Simulation summary

Task: estimate the MS0 result for CrSb₃S₈ (R-3m, rhombohedral).
Answer: near-Fermi-level density of states (DOS, window half-width ≈ 0.4 eV) 0.284 states/eV per atom, spin polarization near the Fermi level -10.36 % and largest on-site spin moment 2.638 μ_B